DFT results

Calculations on silicon substituted for molybdenum at the (103)[010] symmetrical tilt grain boundary in C11b-structured MoSi<sub>2</sub> (antisite areal density 1/0.99 nm⁻²) with r2SCAN (remark: not checked against measurements) yield a ΔE<sub>seg</sub> for the lowest-energy segregation site, bulk MoSi<sub>2</sub> substitutional reference (negative = attractive) of -0.86 eV.